Crystal; Space group; Case; Theory; Remark; DOS(EF) normalised by the number of atoms in the conductor [states/(eV atom)]
rhodium aluminide (RhAl); No. 221; suspended (110)-oriented film, 1.05 nm in thickness,, 5 layers of atoms, upper face decorated with ordered nitrogen adatoms at an areal density of 8 nm⁻²; RPBE on rescaled r2SCAN geometries; functionals differ widely on its moments; 0.417